Calculated properties

According to MS0, cubic chromium silver zinc selenide Cr₄AgZnSe₈ in F4̄3m, cubic has a density of electronic states g(E) within roughly 0.4 eV on either side of the Fermi level of 0.286 states/eV per atom, an electron spin polarization in an energy window around EF of 39.09 % and a largest local magnetic moment (spin contribution) of 2.998 μ_B.

According to PBEsol, rhombohedral scandium tin nitride Sc₂SnN in R3̄m, rhombohedral has a calculated energy band gap of 0.00 eV.

According to PBEsol, tetragonal intermetallic Mn₂NiAl₃ in P4/mmm, tetragonal has an enthalpy of formation of -0.38 eV atom⁻¹.

At the LDA level, a neutral Sr self-interstitial (Srᵢ) in orthorhombic intermetallic SrCu in Pnma, orthorhombic (Sr-rich limit, 32-atom supercell) (remark: doubtful: it includes the strain energy of another functional's geometry) shows a formation energy of 1.03 eV.

At the PBEsol level, tetragonal intermetallic IrCo₂Ni in P4/mmm, tetragonal shows an enthalpy of formation of 0.04 eV atom⁻¹.

According to PBEsol, neutral antisite Sb on the Bi sublattice (Sb_Bi) in orthorhombic Cs₄Cu₂SbBi in Amm2, orthorhombic (vs. pure elements, 32 atoms/cell) has a formation energy of -0.31 eV.

According to TPSS, Sc3Pd2Al2Ga2 in Pm has a density of electronic states g(E) within roughly 0.4 eV on either side of the Fermi level of 0.576 states/eV per atom.

According to PET-OMAD-S (machine-learned potential), a neutral Ta vacancy (V_Ta) (site 1 of 2) in monoclinic tantalum ruthenium selenide Ta₃RuSe₈ in Cm, monoclinic (vs. pure elements, 24 atoms/cell) (remark: doubtful: it includes the strain energy of another functional's geometry) has a formation energy of 4.73 eV.